Simulation summary

Q: What does PBEsol give for In2LuAlSe5S (P1)?
A: The electron band mass is 0.12 mₑ.

Q: What does HSE06 give for InSnTe (R$\bar{3}$m)?
A: The electron band mass is 0.05 mₑ.

Q: What does LDA give for Ga$_{2}$AlAsSe$_{3}$ (Cm)?
A: The electron band mass is 0.10 mₑ.

Task: estimate the PBEsol result for NaScPoTe (R$\bar{3}$m).
Answer: electron band mass 0.58 mₑ

Q: What does MS0 give for BaTiTa2O8 (P-3m1)?
A: The electron band mass is 1.31 mₑ.

Task: estimate the vdW-DF result for CaZnSi2N4 (I-4).
Answer: electron band mass 0.36 mₑ

Task: estimate the r²SCAN+D3(BJ) result for Rb$_{3}$WO$_{3}$F$_{3}$ (R3).
Answer: electron band mass 2.82 mₑ

Q: What does N12 give for Zn4Se3Te (Cm)?
A: The electron band mass is 0.10 mₑ.

Q: What does r2SCAN give for CsMgBiBr$_{6}$ (P312)?
A: The electron band mass is 1.15 mₑ.

Q: What does HSEsol give for Al5P2Sb3 (I-4m2)?
A: The electron band mass is 0.25 mₑ.

Task: estimate the SG4 result for AuAlS$_{2}$ (R$\bar{3}$m).
Answer: electron band mass 0.29 mₑ

Task: estimate the EV93 result for CaZrPbO5 (P-1).
Answer: electron band mass 0.51 mₑ